At the PBEsol level, the band of the O-H stretch of OH bonded to two Al (the higher in wavenumber of 2 such; 3 modes per cell) at the reacting site after the step O-H* + O-HfCl3* → (O)2HfCl2* + HCl (earlier: HfCl4 binds at O-H and loses Cl as HCl) on surface-hydroxylated α-Al2O3(0001) with bridge-bonded OH at an areal density of 15.3 nm⁻² (in-plane cell area of 1.4 nm²) (remark: not checked against measurements; the product may have lower forms; rough, from few k-points) shows an infrared intensity (per cell, summed over both in-plane directions) of 6.5 km/mol.

At the B2GP-PLYP-D3(BJ)//ωB97X-D3(BJ) level, gaseous TaF(NH2)⁻ (triplet, anion of: amidofluorotantalum) (remark: the singlet is spin-contaminated, so the true gap is probably about twice this; a ground state's spin is unsure) shows an electronic energy of the singlet relative to the triplet of 0.20 eV.

According to PBE0-D3(BJ)//ωB97X-D3(BJ), the gas-phase dissociative ionization e⁻ + SeMe(SH) → SeMe⁺ + SH + 2 e⁻ (remark: not checked against measurements) has a thermochemical threshold energy at 0 K of 11.24 eV.

At the r2SCAN+rVV10 with HSE06 band edges level, interstitial W in zinc-blende InAs [F-43m] (remark: a lower state may be missing; spin-orbit coupling matters here, and is left out; less sure for a partly filled d or f shell; this method missed its lab check) shows a transition level above valence band (+3/+2) of 0.38 eV and a transition level below conduction band (+3/+2) of 0.04 eV.

At the r2SCAN-D4//ωB97X-D3(BJ) level, gaseous RhBr3⁺ (quartet, cation of: rhodium tribromide) (remark: a ground state's spin is unsure; the ion may have a lower form) shows an electronic energy of the doublet relative to the quartet of 0.30 eV.

According to r2SCAN, a substitutional Pt impurity at the N site in TiAlN2 [I4_1/amd] (ordered phase of the alloy) (remark: not checked against measurements) has a solution energy (against bulk Pt and N2) of 8.51 eV.

At the a collision-limit estimate on CCSD(T)//PBE0-D3(BJ) level, the gas-phase reaction TaEtF4 → TaF4 + Et (remark: not checked against measurements) shows a log10 of an upper bound on the high-pressure rate constant in s⁻¹ (200 °C) of -11.1, a log10 of an upper bound on the high-pressure rate constant in s⁻¹ (300 °C) of -5.8 and a log10 of an upper bound on the high-pressure rate constant in s⁻¹ (400 °C) of -2.0.

At the r2SCAN level, a Si dangling bond (backed by two Si and one O) with added OH near the interface of La-doped HfO2/SiO2 on Si(001) (0.4 Å into the Si from interface 4, the lower (001) face of Si against SiO2) (remark: one site in one model; the site was built around H, so may be tight; a lower structure may be missing; not checked against measurements) shows a passivation reaction energy (negative if exothermic) exchanging atoms with O2 molecules and H2 molecules (Fermi level at mid-gap of Si) of -4.78 eV and a passivation reaction energy (negative if exothermic) from H2O, releasing 1/2 H2 (Fermi level at mid-gap of Si) of -2.29 eV.

At the LAK on r2SCAN geometries level, a Zn atom (bonded to 4 O at 1.95 to 2.01 Å) in amorphous-phase InGaZnO4 (undefected host, quenched structure no. 7) (remark: such values missed their lab check; a learned potential made the glass) shows a quadrupole coupling C_Q of ⁶⁷Zn of 21.0 MHz.

At the DD-RSH-CAM level, Ta on Si's site in α-Si3N4 [P31c] (on the 6c site with 4 N neighbours at a mean 1.74 Å) shows a distance from the Ta atom to its nearest neighbour, N (charge +1) of 1.91 Å, a displacement of the Ta atom from the lattice site (charge +1) of 0.11 Å, a distance from the Ta atom to its nearest neighbour, N (charge 0) of 1.94 Å, a displacement of the Ta atom from the lattice site (charge 0) of 0.16 Å, a distance from the Ta atom to its nearest neighbour, N (charge -1) of 1.98 Å and a displacement of the Ta atom from the lattice site (charge -1) of 0.30 Å.

At the ωB97M-V//ωB97X-D3(BJ) level, the reaction PH2Br⁺(g) → PH2⁺(g) + Br(g) (remark: not checked against measurements) shows a dissociation energy at 0 K of 2.85 eV.

At the LC-ωPBE-D3(BJ)/SMD//B3LYP-D4 with no outer waters level, the aqueous conversion of [Ce(C2O4)(H2O)6]⁺ (dodecahedral, doublet, ligand bound by 2 carboxyl O) to [Ce(C2O4)(H2O)7]⁺ (capped square antiprismatic, doublet, ligand bound by 2 carboxyl O) (balanced by liquid water; ligand, in any protonation state: oxalate) (remark: not checked against measurements) shows a standard Gibbs energy change at 25 °C of 8.1 kJ/mol.

At the HSE06 level, As on Zr's site in monoclinic ZrO2 [P21/c] (charge 0, spin 1/2, about C1 symmetry, nucleus: O with 1 As at 1.81 Å and 2 Zr at 2.16 to 2.21 Å, 1.81 Å from the atom with the most spin) (remark: this charge is never the stable one) shows a net p spin on the atom (in its PAW sphere) of 0.110 electrons.

According to r2SCAN+rVV10//rev-vdW-DF2, the reaction Mo((CH3)3CN)2* → Mo((CH3)3CN)* + (CH3)3CN* on Si-terminated hexagonal MoSi2(10-11) (remark: the same calculation in rev-vdW-DF2 missed its lab check) has an activation barrier from the adsorbed reactant of 0.68 eV.

At the r2SCAN level, an O atom (bonded to 3 In and 1 Zn; 2.91 Å from the defect) at an O vacancy holding one H (charge +1; as H on metal; the missing O was bonded to 1 In and 2 Ga; nearest metals Ga at 2.1 Å, Ga at 2.4 Å, In at 2.7 Å, Zn at 3.2 Å and Zn at 3.2 Å) in In-Ga-Zn oxide (amorphous, 2:1:2 metal atomic ratio) (remark: such values missed their lab check; a learned potential made the glass) shows a quadrupole coupling C_Q of ¹⁷O of 2.25 MHz and a field-gradient asymmetry η of 0.41.

At the ωB97M(2)//PBE0-D3(BJ) level, the gas-phase reaction SiH3OCH3 → SiHOCH3 + H2 (remark: the same calculation in ωB97M-V missed its lab check on main-group barriers) shows an activation enthalpy at 298 K (one step) of 274.4 kJ/mol.

According to RPBE//rev-vdW-DF2, the surface reaction SiCl3N(CH3)2_ads → N(CH3)2_ads + SiCl3_ads at the Ni/Si-terminated (111) surface of NiSi (remark: only an estimate, as no saddle converged; further bonds break past the saddle; the reactant is unbound in this method, so this means little) has an activation barrier from the adsorbed reactant of 0.92 eV.

According to LC-ωPBE-D3(BJ)/SMD//B3LYP-D4, the aqueous cleavage of the Si-O bond of Si(OSiH3)2F-OSiH3 (a cluster model of SiO2) by F⁻ with NH4⁺ (3 further explicit waters, etchant at 1 mol/L, its parts already together, associative path) (remark: this method missed its lab check) has a Gibbs energy barrier at 25 °C (largest rise from the reactants or any minimum reached first) of 71.1 kJ/mol and a log10 of the Eyring rate per bond in s⁻¹ (25 °C, 1 mol/L of preassociated etchant) of 0.3.

According to PBEsol, TaPd2 [Immm] (r2SCAN-optimized geometry with lattice parameters a < b < c) has a product ρλ of resistivity and mean free path (constant mean free path, along a) of 6.99 ×10⁻¹⁶ Ω m², a product ρλ of resistivity and mean free path (constant mean free path, along b) of 8.06 ×10⁻¹⁶ Ω m², a product ρλ of resistivity and mean free path (constant mean free path, along c) of 19.6 ×10⁻¹⁶ Ω m² and a product ρλ of resistivity and mean free path (constant mean free path, from the conductivity's mean over directions) of 9.43 ×10⁻¹⁶ Ω m².

At the optB88-vdW//rev-vdW-DF2 level, SiI2CH2CHCH2(ads) → CH2CHCH2(ads) + SiI2(ads) on δ-Ni2Si(100) with Ni termination, axes b < a < c (remark: not checked against measurements; a bond is so stretched that an adsorbate may be little more than its pieces) shows a reaction energy (each species adsorbed separately) of 0.18 eV.

According to r2SCAN+rVV10, perovskite CaTiO3 with 1 Y for Ca and 1 Al for Ti in 8 formula units (one quasi-random cell, stress-free, space group P1, pseudocubic axes a ≤ b ≤ c) (remark: this method missed its lab check; the cell is polar, so this may be a frozen ferroelectric's response) has a soft-mode frequency along a of 83 cm-1, a soft-mode frequency along b of 110 cm-1, a soft-mode frequency along c of 128 cm-1, a soft-mode share of the ionic permittivity along a of 0.57, a soft-mode share of the ionic permittivity along b of 0.28 and a soft-mode share of the ionic permittivity along c of 0.33.

At the r2SCAN+rVV10 level, Al-doped polar orthorhombic Hf0.5Zr0.5O2 (Pca2₁) with Al on 6.25% of cation sites and charge-compensating vacancies on 1.56% of O sites (ε = -3% (biaxial), (001) film, Hf15Zr15Al2O63 SQS supercell, uniform P reversal along the tetragonal-mediated path) (remark: this method missed its lab check; real films switch at far lower fields) shows an intrinsic coercive field from the path's steepest slope (forward) of 11.7 MV/cm and an intrinsic coercive field from the path's steepest slope (backward) of 10.7 MV/cm.

According to rev-vdW-DF2, surface decomposition of SiFI2* to SiFI* + I* on the Si termination of TaSi2(10-12) (remark: not checked against measurements; the surface itself rearranges) has a reaction energy (each species adsorbed separately) of -0.34 eV.

At the ωB97M-V//ωB97X-D3(BJ) level, gaseous Fe(SiH3)(CO) (name: carbonyl(silyl)iron) (remark: not checked against measurements; spin-contaminated) shows an adiabatic electron affinity of 1.17 eV.

According to r2SCAN + T-matrix and Boltzmann transport, a substitutional In impurity at the Mg site in magnesia (MgO) (charge state +1, free-carrier scattering neglected, defect concentration 1 × 10²⁰ cm⁻³) (remark: this method missed its lab check on dopants that give free carriers; the defect's scattering is probably a little low) has a lattice thermal conductivity at 200 K of 57.6 W/(m K), a lattice thermal conductivity at 400 K of 31.0 W/(m K) and a lattice thermal conductivity at 600 K of 20.6 W/(m K).

At the scalar-relativistic r2SCAN level, an isolated system of one neutral titanium atom and one neutral ruthenium atom (energies in the center-of-mass system, classical scattering by the repulsive branch of the lowest state identified) (remark: not checked against measurements) shows a momentum-transfer cross section (at 100 eV) of 3.54 Å², a momentum-transfer cross section (at 300 eV) of 2.34 Å², a momentum-transfer cross section (at 1000 eV) of 1.34 Å² and a momentum-transfer cross section (at 3000 eV) of 0.684 Å².

At the PBEsol ΔSCF on r2SCAN+rVV10 geometries level, a Xe atom (bonded to Ti of the surface) of reacted XeF2 (split into Xe (on Ti) and 2 × F (on Ti)) on bare C54-TiSi2(001) (coverage 0.64 per nm²) (remark: its lab check passed, but had no case like this; the thin slab distorts; the surface is metastable, as it has a lower form; other products may be lower) shows a core-level Xe 3d5/2 binding energy (from the Fermi level, calibrated to one measured line) of 670.97 eV.

According to RPBE//rev-vdW-DF2, the reaction N(CH3)2* + HCOOH* → HN(CH3)2* + HCOO* on Mo(321) has an activation barrier from the separately adsorbed reactants of 1.69 eV.

At the HSE06 on r2SCAN+rVV10 geometries level, 180° domain wall on (100) in ferroelectric orthorhombic Pca2_1 Hf0.5Zr0.5O2 with F substituted for O at the wall (with the tetragonal pattern reversed and the polar layers in register, cations ordered in planes that alternate along c, charge +1, defect at (0.25, 0.75, 0.25) of the non-polar parent's cell, 3-fold O site, one defect per 51 Å² of wall, wall moving with oxygen crossing the cation plane) (remark: not checked against measurements; uncorrected for its images' field, which can attract the wall) shows a barrier for the wall to step through the defect (easier direction) of 0.002 eV, a barrier for the wall to step through the defect (harder direction) of 0.299 eV, a highest overall climb for the wall to pass the defect (easier direction) of 0.432 eV and a highest overall climb for the wall to pass the defect (harder direction) of 0.446 eV.

At the PBE0-D3(BJ) on r2SCAN+rVV10 geometries level, the reaction Ta-O + H2O → Ta-OH + H-O of one molecule with one Ta-O bond in vitreous Ta2O5 (min. found across such bonds) (remark: the same calculation in r2SCAN+rVV10 missed its lab check on reaction energies; a learned potential made the glass; the search is unsure in glasses with a metal; the attacked bond doesn't fully break) shows a reaction energy (from the free gas and the empty glass, negative if favourable) of -1.18 eV.

At the transition-state theory on r2SCAN+rVV10 level, the reaction Ge-H* + BCl3 → Ge-BCl2* + HCl (ligand exchange on a hydrogen-ended surface) on H-saturated Ge(100)-(2×1) dimer surface, one H per dimer atom (A = 1.28 nm² per surface cell) (remark: not checked against measurements) shows a log10 of the rate constant of crossing the barrier in s⁻¹ (from the adsorbed state, 300 °C) of 1.8 and a log10 of the rate constant of crossing the barrier in s⁻¹ (from the adsorbed state, 400 °C) of 3.5.

According to HSE06//r2SCAN+rVV10, (101)-oriented α-cristobalite SiO2 whose surface, originally holding 4.9 F/nm², has lost 1.8 O/nm² and gained 2 F for every O lost (surface area of 1.63 nm² per cell) has a highest occupied level of the slab's upper half (relative to vacuum) of -10.44 eV and a lowest unoccupied level of the slab's upper half (relative to vacuum) of -2.09 eV.